Hydrogen substituting for oxygen in tetragonal lanthanum vanadate (12.5% H doping) was studied in DFT-r2SCAN, where its net μ_spin per cell equals 1 Bohr magnetons and its largest on-site spin moment equals 0.725 Bohr magnetons.
Within r2SCAN+D4, a neutral silicon-on-aluminum antisite in Al2Si2O7 [P21/c, monoclinic] (simulation box of 44 atoms) is found to have a net μ_spin per cell of 1 Bohr magnetons and a largest on-site spin moment of 0.188 Bohr magnetons.
Within SCAN, gold substituting for tungsten in 2H-tungsten disulfide (site fraction 1/8) (remark: doubtful) is found to have a net μ_spin per cell of 1.028 Bohr magnetons.
N substituting for O (site 4 of 6) in Al4GeSiO10 [Amm2] (1 in 30) was studied in PBEsol+D3, where its net μ_spin per cell equals 1 Bohr magnetons and its largest on-site spin moment equals 0.720 Bohr magnetons.